Computed values

Crystal	Symmetry	Theory	Magnetic moment per atom [μ_B/atom]
monoclinic OsSbS	P2₁/c	r²SCAN	0.0
tetragonal Ba₂AuTl intermetallic	P4/mmm	r²SCAN	0.0
tetragonal indium vanadate (InVO₄)	I4₁/amd	PBEsol	0.0
orthorhombic GaTeCl	Pca2₁	r²SCAN+D4	0.0
cubic RaIrSb (radium iridium antimonide)	P2₁3	r²SCAN	0.0
rhombohedral magnesium cyanamide (MgCN₂)	R3̄m	r²SCAN+rVV10	0.0
monoclinic calcium tungsten oxide (CaWO₄)	P2/c	r²SCAN+rVV10	0.0
tetragonal ZrTiOs₂ intermetallic	P4/mmm	r²SCAN	0.0
rhombohedral BiRhO₃ (bismuth rhodium oxide)	R3c	r²SCAN	0.0
PbHfF6	Fm-3m	r²SCAN	0.0
MnZn2As2	P-3m1	r²SCAN+rVV10	0.0
trigonal Mo₂PoO₈	P3m1	r²SCAN+D4	0.0
Heusler Ru2NbGa	Fm-3m	r²SCAN+rVV10	0.0
orthorhombic RhBe₂ intermetallic	Cmcm	PBEsol	0.0
cubic Sr₂PH	Fm3̄m	r²SCAN+rVV10	0.0
tetragonal ScRhPdPb intermetallic	I4̄m2	PBEsol	0.0